With DFT-r2SCAN, we obtain for the recoil ejection of OH from the surface of α-quartz SiO2(10-10) with 7.6 vicinal silanols per nm² (OH with 1 O-Si bond to the surface given a translational kick straight out along the normal, its O starting 0.01 Å under the highest atom, in a 1.31 nm² cell at 0 K) a length of its O-Si bond to the surface (before the kick) of 1.62 Å, a O-H bond length within the group (before the kick) of 0.98 Å, a total Bader charge of the group (before the kick) of -0.80 e, a Bader charge of the kicked O (before the kick) of -1.51 e and a mean Bader charge of the Si bonded to it (before the kick) of 3.22 e.

Calculations on the recoil ejection of OH from the surface of 4H-SiC(0001), with one OH on each top Si atom (OH with 1 O-Si bond to the surface given a translational kick straight out along the normal, its O starting 0.41 Å under the highest atom, in a 0.98 nm² cell at 0 K) with DFT-r2SCAN yield a length of its O-Si bond to the surface (before the kick) of 1.66 Å, a O-H bond length within the group (before the kick) of 0.97 Å, a total Bader charge of the group (before the kick) of -0.80 e and a Bader charge of the kicked O (before the kick) of -1.47 e.